Simulation summary

When the neutral Ag vacancy (site 2 of 2) in silver tin antimonide (Ag2SnSb) (P21/m) (32-atom host supercell, chemical potentials taken from the elemental phases) is calculated with PBEsol, the E_f is 0.38 eV. When the neutral H interstitial in intermetallic FeCo4Pt5 (Pmmm) (40-atom host supercell, chemical potentials taken from the elemental phases) is calculated with SOGGA (remark: doubtful: it includes the strain energy of another functional's geometry), the E_f is -0.06 eV. When neutral As on the Sb site (site 2 of 3) in As5 Ga1 In7 Sb3 (Pm) (32-atom host supercell, chemical potentials taken from the elemental phases) is calculated with r2SCAN+SOC (remark: doubtful: it includes the strain energy of another functional's geometry), the E_f is -0.34 eV. When a neutral Pt vacancy (next to 6 Te) in Pt5Se6Te4 (P-1) (30-atom cell, from the pure elements) is calculated with r2SCAN+SOC (remark: doubtful: it includes the strain energy of another functional's geometry), the E_f is 2.19 eV. When the neutral Ga vacancy (site 1 of 3) in barium gallium silicide (Ba2Ga3Si) (P-6m2) (24-atom host supercell, chemical potentials taken from the elemental phases) is calculated with PET-OMat-S (machine-learned potential), the E_f is 1.41 eV. We ran mBEEF on the neutral Cu vacancy (next to 9 Cu, 2 La and 1 Ni) in intermetallic LaNiCu11 (P-1) (26-atom host supercell, chemical potentials taken from the elemental phases) (remark: doubtful: it includes the strain energy of another functional's geometry) and found that its E_f is 1.01 eV. When a neutral Al interstitial in indium gallium aluminum antimonide (In3Ga3AlSb7) (P1) (28-atom host supercell, chemical potentials taken from the elemental phases) is calculated with r2SCAN (remark: doubtful), the E_f is 2.32 eV. We ran r2SCAN+SOC on a neutral N vacancy in Ba2IrAgN (P4/mmm) (30-atom cell, from the pure elements) (remark: doubtful: it includes the strain energy of another functional's geometry) and found that its E_f is 3.91 eV. When neutral P on the Au site (4-fold site) in Au4 Ge1 P10 (R3m) (30-atom host supercell, chemical potentials taken from the elemental phases) is calculated with PBEsol, the E_f is 3.00 eV. We ran PBEsol on the neutral H interstitial in yttrium ruthenium palladium silicide (YRuPdSi2) (I-4m2) (25-atom host supercell, chemical potentials taken from the elemental phases) and found that its E_f is 0.09 eV. We ran HSE06 on the neutral Cs vacancy (16-fold site) in Bi1 Cs4 Cu2 Sb1 (Amm2) (32-atom host supercell, chemical potentials taken from the elemental phases) (remark: doubtful: it includes the strain energy of another functional's geometry) and found that its E_f is 1.42 eV. When a neutral Pd vacancy in SrHfPd2 (P4/mmm) (32-atom cell, from the pure elements) is calculated with PBEsol, the E_f is 2.13 eV. When the neutral Ga vacancy (next to 4 P) in ordered GaP0.625Sb0.375 (R3) (32-atom host supercell, chemical potentials taken from the elemental phases) is calculated with PET-MAD-S 1.6 (machine-learned potential), the E_f is 2.60 eV. We ran r2SCAN on neutral Se on the Ag site (site 3 of 3) in silver tin selenide (Ag5SnSe6) (C2/m) (36-atom host supercell, chemical potentials taken from the elemental phases) and found that its E_f is 0.62 eV. We ran PET-OMAD-S (machine-learned potential) on the neutral S vacancy (site 3 of 3) in platinum sulfide (Pt2S3) (R-3m) (supercell of 40 atoms, under platinum-rich conditions) (remark: doubtful: it includes the strain energy of another functional's geometry) and found that its E_f is 1.60 eV. When the neutral Sc vacancy (site 2 of 3) in scandium copper oxide (Sc6Cu2O) (P21/c) (36-atom host supercell, chemical potentials taken from the elemental phases) is calculated with r2SCAN+D3(BJ), the E_f is 2.41 eV. We ran N12 on the neutral Se vacancy (site 5 of 5) in Cd10 S1 Se5 Te4 (P1) (40-atom host supercell, chemical potentials taken from the elemental phases) (remark: doubtful: it includes the strain energy of another functional's geometry) and found that its E_f is 2.54 eV. We ran PBEsol on neutral Cu on the Zr site (next to 3 C) in zirconium copper carbide (Zr4CuC2) (Cmcm) (28-atom host supercell, chemical potentials taken from the elemental phases) and found that its E_f is 2.75 eV. We ran PBEsol on the neutral S vacancy (site 1 of 7) in Cd1 S7 Se1 Zn7 (Pm) (32-atom host supercell, chemical potentials taken from the elemental phases) and found that its E_f is 3.83 eV. We ran LDA on the neutral Sn vacancy (site 4 of 4) in intermetallic Au3Cu5Sn8 (P-3m1) (48-atom host supercell, chemical potentials taken from the elemental phases) (remark: doubtful: it includes the strain energy of another functional's geometry) and found that its E_f is 2.09 eV. When a neutral Cl interstitial in Cl2 Cs1 Cu2 I1 (P21/m) (24-atom host supercell, chemical potentials taken from the elemental phases) is calculated with HSE06 (remark: doubtful: it includes the strain energy of another functional's geometry), the E_f is 0.81 eV. We ran rSCAN on the neutral Ge vacancy in ordered Ge0.5Si0.5O2 (P21/c) (36-atom host supercell, chemical potentials taken from the elemental phases) (remark: doubtful: it includes the strain energy of another functional's geometry) and found that its E_f is 11.98 eV. When the neutral C interstitial in intermetallic TaNi4Cu (F-43m) (24-atom host supercell, chemical potentials taken from the elemental phases) is calculated with OFR2 (remark: doubtful: it includes the strain energy of another functional's geometry), the E_f is 2.00 eV. We ran r2SCAN+D3(BJ) on neutral Ge on the Sn site (site 2 of 2) in Ge1 S3 Se3 Sn2 (P3m1) (36-atom host supercell, chemical potentials taken from the elemental phases) and found that its E_f is 0.86 eV.